Simulation summary

[r²SCAN] hexagonal CoPd₃Ge₂ (P6̄2m, no. 189): shear elastic modulus = 46 GPa, modulus of elasticity = 127 GPa
[r²SCAN] cubic Co₇Ni (Fm3̄m, no. 225): shear elastic modulus = 95 GPa, modulus of elasticity = 247 GPa
[r²SCAN] Mg8CuAs6 (P31m): shear elastic modulus = 22 GPa, modulus of elasticity = 58 GPa
[r²SCAN] orthorhombic ZrWN₂ (Pnma, no. 62): shear elastic modulus = 158.9 GPa, modulus of elasticity = 406 GPa
[r²SCAN] Lu2Mn3Si (R-3m): shear elastic modulus = 61 GPa, modulus of elasticity = 144 GPa
[r²SCAN] hexagonal BaOsO₃ (P6₃/mmc, no. 194): shear elastic modulus = 60 GPa, modulus of elasticity = 158 GPa
[r²SCAN] cubic Fe₃Ru₄Ga (Im3̄m, no. 229): shear elastic modulus = 117 GPa, modulus of elasticity = 301 GPa
[r²SCAN+U] triclinic Ni₂MoO₆ (P1, no. 1): shear elastic modulus = 52 GPa, modulus of elasticity = 129 GPa